Computed values

MoIrNiZn (#119) was studied in SevenNet-l3i5 (machine-learned potential), where its elastic constant C44 equals 89.06 GPa and its Poisson's ratio (Hill average) equals 0.372. ordered Mg₀.₈Zn₀.₂Se (#87) was studied in SevenNet-l3i5 (machine-learned potential), where its elastic constant C44 equals 36.50 GPa, its Poisson's ratio (Hill average) equals 0.287, its longitudinal speed of sound in a polycrystal equals 4.967 km/s, its transverse speed of sound in a polycrystal equals 2.712 km/s and its elastic Debye temperature equals 328.4 K. Ru₂Ni₃Ag (#123) was studied in PET-OMat-S (machine-learned potential), where its elastic constant C44 equals 101.0 GPa, its Poisson's ratio (Hill average) equals 0.307, its longitudinal speed of sound in a polycrystal equals 5.353 km/s, its transverse speed of sound in a polycrystal equals 2.826 km/s and its elastic Debye temperature equals 400.9 K. Within PET-OMAD-S+D3(BJ) (machine-learned potential), SnInPSe (P3m1) is found to have an elastic constant C44 of 28.47 GPa and a Poisson's ratio (Hill average) of 0.260. Within SOGGA, Sr₂SbBr (#123) is found to have an elastic constant C44 of 12.25 GPa, a Poisson's ratio (Hill average) of 0.246, a longitudinal speed of sound in a polycrystal of 3.526 km/s, a transverse speed of sound in a polycrystal of 2.047 km/s and an elastic Debye temperature of 208.4 K. SrInO₆I (#149) was studied in PET-MAD-S 1.6 (machine-learned potential), where its elastic constant C44 equals 35.19 GPa, its Poisson's ratio (Hill average) equals 0.297, its longitudinal speed of sound in a polycrystal equals 5.145 km/s, its transverse speed of sound in a polycrystal equals 2.763 km/s and its elastic Debye temperature equals 373.4 K. Within SevenNet-l3i5 (machine-learned potential), K₂InBiCl₆ (#146) is found to have an elastic constant C44 of 6.34 GPa, a Poisson's ratio (Hill average) of 0.351, a longitudinal speed of sound in a polycrystal of 2.666 km/s, a transverse speed of sound in a polycrystal of 1.278 km/s and an elastic Debye temperature of 130.1 K. Pd5AuCu2 (I4/mmm) was studied in EAM (force field), where its elastic constant C44 equals 70.06 GPa, its Poisson's ratio (Hill average) equals 0.374, its longitudinal speed of sound in a polycrystal equals 4.342 km/s, its transverse speed of sound in a polycrystal equals 1.950 km/s and its elastic Debye temperature equals 269.4 K. Within PET-OMat-S (machine-learned potential), MoAu₆Al (#123) (remark: not the ground state) is found to have an elastic constant C44 of 10.71 GPa, a Poisson's ratio (Hill average) of 0.462, a longitudinal speed of sound in a polycrystal of 2.998 km/s, a transverse speed of sound in a polycrystal of 0.795 km/s and an elastic Debye temperature of 104.0 K. Within PET-OMAD-S (machine-learned potential), KRhSe₂ (#166) is found to have an elastic constant C44 of 27.26 GPa, a Poisson's ratio (Hill average) of 0.296, a longitudinal speed of sound in a polycrystal of 3.981 km/s, a transverse speed of sound in a polycrystal of 2.143 km/s and an elastic Debye temperature of 253.7 K. BaAgSi₃ (#107) was studied in SevenNet-0 (machine-learned potential), where its elastic constant C44 equals 15.54 GPa, its Poisson's ratio (Hill average) equals 0.407, its longitudinal speed of sound in a polycrystal equals 4.032 km/s, its transverse speed of sound in a polycrystal equals 1.597 km/s and its elastic Debye temperature equals 193.8 K. Ta₄Pt₃ (#191) was studied in PET-OMat-S (machine-learned potential), where its elastic constant C44 equals 77.12 GPa, its Poisson's ratio (Hill average) equals 0.277, its longitudinal speed of sound in a polycrystal equals 4.663 km/s, its transverse speed of sound in a polycrystal equals 2.591 km/s and its elastic Debye temperature equals 333.8 K. Within EAM (force field), TiCoPtAl (#119) (remark: doubtful: it relaxed to a cell whose proportions differ from the given one's by over 8%) is found to have an elastic constant C44 of 77.40 GPa, a Poisson's ratio (Hill average) of 0.363, a longitudinal speed of sound in a polycrystal of 5.149 km/s, a transverse speed of sound in a polycrystal of 2.385 km/s and an elastic Debye temperature of 326.7 K. Within PET-OMAD-S (machine-learned potential), In₂GaSb₃ (#119) is found to have an elastic constant C44 of 29.81 GPa, a Poisson's ratio (Hill average) of 0.286, a Vickers hardness (empirical estimate) of 3.342 GPa, a longitudinal speed of sound in a polycrystal of 3.612 km/s, a transverse speed of sound in a polycrystal of 1.978 km/s and an elastic Debye temperature of 205.7 K. CaMg₅Bi₄ (#164) was studied in PET-OMAD-S (machine-learned potential), where its elastic constant C44 equals 20.19 GPa, its Poisson's ratio (Hill average) equals 0.278, its longitudinal speed of sound in a polycrystal equals 3.366 km/s, its transverse speed of sound in a polycrystal equals 1.867 km/s and its elastic Debye temperature equals 202.8 K. Within PET-OMAD-S (machine-learned potential), Mg3Cd3S5Se (P3m1) is found to have an elastic constant C44 of 13.87 GPa, a Poisson's ratio (Hill average) of 0.373, a longitudinal speed of sound in a polycrystal of 4.530 km/s, a transverse speed of sound in a polycrystal of 2.037 km/s and an elastic Debye temperature of 236.4 K.